First-principles data

Crystal; Symmetry; Case; Method; Remark; Result
monoclinic In4N3Sb; Pm, monoclinic; -; HSE; -; computed band gap 0.00 eV
monoclinic Rb3ICl2F6; C2/m, monoclinic; -; PBEsol+D3(BJ); doubtful: it includes the strain energy of another functional's geometry; mixing energy relative to RbClF2 and RbIF2 in the R-3m structure 3.709 meV/atom
CaAu2Se2; P-3m1; on the lattice of CaAg2Se2; GGA-PBEsol; without LO-TO splitting; highest optical phonon frequency at Γ 171 cm-1
monoclinic Au3Sn6BiSb2; C2/m, monoclinic; -; GGA-PBEsol; -; electronic density of states near the Fermi level (within about 0.4 eV) 0.469 states/eV per atom
triclinic MgZn3Ge4As8; P1, triclinic; using the MgZn3Si4As8 cell parameters; PET-OMat-S (machine-learned potential); -; lowest optical phonon frequency at Γ (imaginary shown as negative) 44.37 cm-1
rhombohedral LiSnF3; R3m, rhombohedral; -; GGA-PBEsol; -; E_f -2.54 eV/atom
monoclinic Bi2Sb2S2TeSe3; Cm, monoclinic; -; r2SCAN+D3(BJ); -; "volumetric mass density 6.416 g/cm3; average nearest-neighbor distance 2.765 Å; lattice parameter a 19.67 Å; b lattice parameter 4.091 Å; cell parameter along the c axis 7.063 Å; lattice angle β of the conventional cell 96.81 deg"
monoclinic In6Sb3Te2Se; C2/m, monoclinic; -; GAM; -; mean atomic volume 32.0 Å^3/atom
GaAl2BN4; R3m; -; r²SCAN; -; mh* (harmonic average over directions) 0.640 mₑ
orthorhombic MgZnSSe; Pmm2, orthorhombic; at 1 GPa; PET-MAD-S 1.6 (machine-learned potential); -; "directionally averaged lattice thermal conductivity κL at 300 K 18.06 W m⁻¹ K⁻¹; lattice thermal conductivity (κxx + κyy + κzz)/3 at 300 K with one isotope per element 19.27 W m⁻¹ K⁻¹"
orthorhombic Zr3TaC4; Cmmm, orthorhombic; -; PET-OMAD-S (machine-learned potential); -; mean atomic volume 12.2 Å^3/atom
tetragonal SrCd3S4; P4/mmm, tetragonal; -; DFT-LDA; -; E_f -0.98 eV/atom